According to r2SCAN meta-GGA, Cu(Pt) in MgCu2-type BaPt2 (1 in 16) has a ΔE_sub of 1.20 eV.
At the r2SCAN meta-GGA level, Ge substituting for Sn in CaYSn2 [P4/mmm] (1 in 16) shows a ΔE_sub of 0.25 eV.
According to DFT (PBEsol), Ga(Al) (site 1 of 2) in hexagonal YNi2Al3 [P6/mmm, hexagonal] (1 in 18) has a ΔE_sub of 0.07 eV.
According to r2SCAN meta-GGA, Au(Zn) in monoclinic ZnBF5 [C2/c, monoclinic] (1 in 4) has a ΔE_sub of 5.12 eV.
According to r2SCAN meta-GGA, Bi substituting for Te in SrAgTeF [P4/nmm] (1 in 8) has a ΔE_sub of 1.84 eV.
According to HSE06 hybrid DFT, P(Bi) in monoclinic Y4GeBiSe2 [P2/m, monoclinic] (1 in 4) has a ΔE_sub of -1.90 eV.
At the HSE06 hybrid DFT level, Li(Ni) in tetragonal Zr4FeNi [I422, tetragonal] (1 in 4) shows a ΔE_sub of 2.32 eV.
At the r2SCAN+rVV10+SOC level, Cd substituting for Na in K3NaCu2As2 [Pm] (1 in 4) (remark: doubtful: it includes the strain energy of another functional's geometry) shows a ΔE_sub of 1.28 eV.
At the HSE06 hybrid DFT level, Cl(O) (4-fold site) in T′-La2CuO4 [I4/mmm, tetragonal] (1 in 20) shows a ΔE_sub of 1.32 eV.
At the DFT (PBEsol) level, Sn(Zn) in zincblende ZnS [F-43m, cubic] (1 in 16) shows a ΔE_sub of 2.20 eV.
According to DFT (PBEsol), Se substituting for S in RaS2 [C2/c] (1 in 16) has a ΔE_sub of 0.20 eV.
At the SevenNet-0 (machine-learned potential) level, Nb(Ta) (next to 4 Mo and 4 W) in orthorhombic Ta4W3Mo [Pmmm, orthorhombic] (1 in 16) shows a ΔE_sub of 0.06 eV.
At the r2SCAN-L level, Nb(Mo) in tetragonal WMo2Cr [P4/mmm, tetragonal] (1 in 16) (remark: doubtful: it includes the strain energy of another functional's geometry) shows a ΔE_sub of -0.23 eV.
At the DFT (PBEsol) level, Si substituting for Ge in Ge3P4 [P-43m] (1 in 24) shows a ΔE_sub of -0.35 eV.
At the PET-OMAD-S (machine-learned potential) level, Ta(Zr) (13-fold site) in hexagonal Zr6CoIn2 [P-62m, hexagonal] (1 in 18) shows a ΔE_sub of 0.83 eV.
According to BEEF-vdW, Ga substituting for Al in Sc3AlO [Pm-3m] (1 in 8) (remark: doubtful: it includes the strain energy of another functional's geometry) has a ΔE_sub of -0.26 eV.
At the OFR2 level, W(Hf) (site 2 of 2) in triclinic Hf3Ta4C7 [P-1, triclinic] (1 in 6) (remark: doubtful: it includes the strain energy of another functional's geometry) shows a ΔE_sub of 2.82 eV.
At the HSE06 hybrid DFT level, Hf substituting for Sc in Cs2ScCl5 [P4/mmm] (1 in 4) (remark: doubtful: it includes the strain energy of another functional's geometry) shows a ΔE_sub of 2.47 eV.
According to r2SCAN meta-GGA, La substituting for K in KAg2 [P63/mmc] (1 in 12) (remark: doubtful) has a ΔE_sub of -0.54 eV.
At the mBEEF level, Cd(Al) (3-fold site) in rhombohedral Hf2Al2Si2C5 [R3m, rhombohedral] (1 in 8) (remark: doubtful: it includes the strain energy of another functional's geometry) shows a ΔE_sub of 4.54 eV.
According to HSE06 hybrid DFT, As(Zn) in cubic ZnO [F-43m, cubic] (1 in 16) (remark: doubtful: it includes the strain energy of another functional's geometry) has a ΔE_sub of 4.05 eV.
According to DFT (PBEsol), In(Si) (next to 6 Pd and 3 Sc) in orthorhombic ScHfPd4Si2 [Amm2, orthorhombic] (1 in 8) has a ΔE_sub of 1.34 eV.
At the mBEEF level, Sb(As) in rhombohedral InGa3P3As [R3m, rhombohedral] (1 in 4) (remark: doubtful: it includes the strain energy of another functional's geometry) shows a ΔE_sub of 1.12 eV.
According to r2SCAN meta-GGA, I(Se) in rhombohedral NaYSSe [R3m, rhombohedral] (1 in 7) has a ΔE_sub of 1.66 eV.
According to r2SCAN meta-GGA, As(Sb) (site 5 of 5) in triclinic Ga5AlPSb5 [P1, triclinic] (1 in 10) has a ΔE_sub of -0.59 eV.
According to HSE06 hybrid DFT, Hf(Ta) in orthorhombic K3TaSe2Po2 [Fmm2, orthorhombic] (1 in 4) (remark: doubtful: it includes the strain energy of another functional's geometry) has a ΔE_sub of -0.36 eV.
At the BEEF-vdW level, La(Ba) in tetragonal BaMg2AgGa [I4mm, tetragonal] (1 in 5) (remark: doubtful: it includes the strain energy of another functional's geometry) shows a ΔE_sub of -0.11 eV.
According to DFT (PBEsol), Ge(Ir) in Ir (1 in 27) has a ΔE_sub of 0.52 eV.
According to SevenNet-l3i5+D3(BJ) (machine-learned potential), Zr(Fe) in epsilon-FeSi (1 in 32) has a ΔE_sub of 1.14 eV.
According to r2SCAN meta-GGA, Mg(Ca) in orthorhombic CaTiO3 [Pnma, orthorhombic] (1 in 8) has a ΔE_sub of 1.86 eV.
At the HSE06 hybrid DFT level, Al(Mg) (site 2 of 4) in monoclinic Ca3Mg7Ag4 [C2/m, monoclinic] (1 in 21) shows a ΔE_sub of -0.01 eV.
At the DFT (PBEsol) level, Zr(Y) in rhombohedral YScAl2N4 [R3m, rhombohedral] (1 in 4) shows a ΔE_sub of -0.88 eV.